crystal & system & theory & remark & result \\
\hline
amorphous In-Ga oxide (In:Ga = 1:2) & O atom (bonded to 2 In and 1 Ga; 3.89 Å from the defect) at an O vacancy with two H 3.5 and 4.1 Å away (charge 0; as two H on metals; the missing O was bonded to 1 In and 2 Ga; the metals nearest to the vacant site are Ga at 2.0 Å, In at 2.0 Å, Ga at 2.3 Å, In at 3.0 Å and In at 3.5 Å) & HSE06 on r²SCAN geometries & such values missed their lab check; a learned potential made the glass & quadrupole coupling C_Q of ¹⁷O 5.95 MHz \\
amorphous gallium-zinc oxide (2:1 Ga:Zn) & O atom (bonded to 3 Ga; 2.98 Å from the defect) at an O vacancy (charge +2; the missing O was bonded to 3 Ga; nearest metals Ga at 2.0 Å, Ga at 2.5 Å, Ga at 3.1 Å, Ga at 3.5 Å and Ga at 3.5 Å) & r²SCAN & such values missed their lab check; a learned potential made the glass & quadrupole coupling C_Q of ¹⁷O 7.05 MHz; field-gradient asymmetry η 0.08 \\